{"formula": "In2Ga3As2Sb3", "sg": "Cm", "xc": "DFT-r2SCAN", "a-axis length [Å]": 14.31, "cell length b [Å]": 4.323, "cell parameter along the c axis [Å]": 10.59}
{"formula": "Fe-Ni compound Fe7Ni", "sg": "I4/mmm", "case": "substitutional manganese on the iron site (site 2 of 3), site fraction 1/28", "xc": "DFT-PBEsol", "a-axis length [Å]": 3.946, "cell parameter along the c axis [Å]": 11.25, "mean dopant–neighbour distance over the 8 closest atoms [Å]": 2.405, "volumetric strain based on volume per atom [%]": -0.395}
{"formula": "brownmillerite Ca2Al2O5", "case": "substitutional tantalum on the calcium site, site fraction 1/8", "xc": "DFT-HSE06", "a-axis length [Å]": 14.21, "cell length b [Å]": 5.378, "cell parameter along the c axis [Å]": 5.268, "mean dopant–neighbour distance over the 7 closest atoms [Å]": 2.313, "volumetric strain based on volume per atom [%]": -0.861}
{"formula": "Au-Ga-Al compound Au3Ga2Al", "sg": "Pmmn", "xc": "DFT-r2SCAN", "a-axis length [Å]": 3.740, "cell length b [Å]": 10.60, "cell parameter along the c axis [Å]": 5.240, "theoretical density [g/cm^3]": 12.11, "average nearest-neighbour interatomic distance [Å]": 2.576, "closest atom–atom distance [Å]": 2.553}
{"formula": "Pt-Ag compound Pt13Ag3", "sg": "P-6m2", "case": "substitutional iridium on the platinum site (next to 2 Ag and 10 Pt), site fraction 1/26", "xc": "DFT-PBEsol", "a-axis length [Å]": 5.534, "cell parameter along the c axis [Å]": 9.200, "mean dopant–neighbour distance over the 12 closest atoms [Å]": 2.773, "volumetric strain based on volume per atom [%]": -0.205}
{"formula": "Ca3WO6 (calcium tungsten oxide)", "sg": "R-3", "xc": "DFT-HSE06", "a-axis length [Å]": 9.354, "cell parameter along the c axis [Å]": 10.99}
{"formula": "Ag2 B1 Ga1 O4", "sg": "I-4", "case": "substitutional zinc on the gallium site, site fraction 1/5", "xc": "DFT-r2SCAN", "a-axis length [Å]": 4.882, "cell parameter along the c axis [Å]": 7.551, "mean dopant–neighbour distance over the 4 closest atoms [Å]": 1.948, "volumetric strain based on volume per atom [%]": 0.089}
{"formula": "Ge1 Si1 W1", "sg": "P4mm", "case": "substitutional gallium on the silicon site (next to 1 Ge, 4 Si and 5 W), site fraction 1/16", "xc": "DFT-r2SCAN", "a-axis length [Å]": 3.269, "cell parameter along the c axis [Å]": 16.04, "mean dopant–neighbour distance over the 10 closest atoms [Å]": 2.660, "volumetric strain based on volume per atom [%]": 0.321}
{"formula": "Sc2CdSnO6 (scandium cadmium tin oxide)", "sg": "R3", "xc": "DFT-r2SCAN", "a-axis length [Å]": 5.418, "cell parameter along the c axis [Å]": 14.53}
{"formula": "AuSn3Sb2 (gold tin antimonide)", "sg": "I4/mmm", "case": "substitutional germanium on the tin site (next to 4 Au and 2 Sb), site fraction 1/15", "xc": "DFT-r2SCAN", "a-axis length [Å]": 4.225, "cell parameter along the c axis [Å]": 17.92, "mean dopant–neighbour distance over the 6 closest atoms [Å]": 2.914, "volumetric strain based on volume per atom [%]": -0.756}
{"formula": "Ti-Pt compound TiPt", "sg": "Pnma", "xc": "DFT-PBEsol", "a-axis length [Å]": 5.057, "cell length b [Å]": 4.433, "cell parameter along the c axis [Å]": 5.441, "theoretical density [g/cm^3]": 13.23, "average nearest-neighbour interatomic distance [Å]": 2.642, "closest atom–atom distance [Å]": 2.642}
{"formula": "Zr2WGe2 (zirconium tungsten germanide)", "sg": "P4/mbm", "xc": "DFT-r2SCAN", "a-axis length [Å]": 6.816, "cell parameter along the c axis [Å]": 3.824, "theoretical density [g/cm^3]": 9.563, "average nearest-neighbour interatomic distance [Å]": 2.623, "closest atom–atom distance [Å]": 2.545}